Computed values

| Compound | System | Functional | Result |
|---|---|---|---|
| aqueous [Pd(NH3)3(OH)]⁺ ion | square planar, singlet | ωB97M-V/SMD//B3LYP-D4 with no outer waters | IAO net charge q(Pd) 0.88 e; average IAO charge per NH3 ligand 0.26 e; hydroxide ligand IAO charge -0.67 e; most positive H atomic charge (IAO) 0.371 e |
| aqueous [PdCl3(OH)]²⁻ | square planar, singlet | ωB97M-V/SMD//B3LYP-D4 with no outer waters | IAO net charge q(Pd) 0.73 e; mean IAO partial charge on the Cl ligands -0.68 e; hydroxide ligand IAO charge -0.68 e; most positive H atomic charge (IAO) 0.359 e |